Computed values

DFT (r2SCAN) gives wurtzite GaAs in P63mc (+3.6% shear strain between [0001] and [1-100]) a lowest photon energy hν with α ≥ 10 μm⁻¹ of 2.374 eV, a reflectivity R(λ = 589 nm) of 34.84 %, a n(589 nm) of 3.864, an optical constant k at λ = 589 nm of 0.247, a n(193 nm) of 1.365 and an optical constant k at λ = 193 nm of 2.844. In the lab, unstrained GaAs (F-43m) shows a refractive index of 3.5. mTASK predicts that potassium cyanide in Cc, #9 (at p = 0.5 GPa) has a lowest photon energy hν with α ≥ 10 μm⁻¹ of 8.545 eV, a reflectivity R(λ = 589 nm) of 2.947 %, a n(589 nm) of 1.415, an optical constant k at λ = 589 nm of 0.000, a n(193 nm) of 1.535 and an optical constant k at λ = 193 nm of 0.000. Experimentally, KCN (Fm-3m) at ambient pressure has a refractive index of 1.41 (single crystal, at 589 nm, 298 K). QSGW predicts that LaBiAl2O6 in P-3m1, #164 has a lowest photon energy hν with α ≥ 10 μm⁻¹ of 6.068 eV, a reflectivity R(λ = 589 nm) of 11.71 %, a n(589 nm) of 2.040, an optical constant k at λ = 589 nm of 0.000, a n(193 nm) of 2.713 and an optical constant k at λ = 193 nm of 0.520. evGW@r2SCAN predicts that POCl3 in Pmn21 (at 4.5 GPa) has a lowest photon energy hν with α ≥ 10 μm⁻¹ of 9.014 eV, a reflectivity R(λ = 589 nm) of 6.046 %, a n(589 nm) of 1.652, an optical constant k at λ = 589 nm of 0.000, a n(193 nm) of 1.783 and an optical constant k at λ = 193 nm of 0.000. hybrid DFT (HSE06) predicts that Cs4BiPO5 in Cm has a lowest photon energy hν with α ≥ 10 μm⁻¹ of 2.807 eV, a reflectivity R(λ = 589 nm) of 11.31 %, a n(589 nm) of 2.013, an optical constant k at λ = 589 nm of 0.000, a n(193 nm) of 2.039 and an optical constant k at λ = 193 nm of 0.506. LC-ωPBE gives Na2ScBiSe2S2 in P2/m, #10 (+1.5% (001) biaxial strain) a lowest photon energy hν with α ≥ 10 μm⁻¹ of 7.681 eV, a reflectivity R(λ = 589 nm) of 12.55 %, a n(589 nm) of 2.097, an optical constant k at λ = 589 nm of 0.000, a n(193 nm) of 2.582 and an optical constant k at λ = 193 nm of 0.000. hybrid DFT (HSE06) gives ordered AgCNTe0.75S0.25 in Pm, #6 (+3% (001) biaxial strain) a lowest photon energy hν with α ≥ 10 μm⁻¹ of 3.395 eV, a reflectivity R(λ = 589 nm) of 13.65 %, a n(589 nm) of 2.172, a n(193 nm) of 1.540 and an optical constant k at λ = 193 nm of 1.321. MS2 gives PbBiSe2F in P4/nmm a lowest photon energy hν with α ≥ 10 μm⁻¹ of 1.142 eV, a reflectivity R(λ = 589 nm) of 49.20 %, a n(589 nm) of 3.332, an optical constant k at λ = 589 nm of 2.734, a n(193 nm) of 1.125 and an optical constant k at λ = 193 nm of 1.794.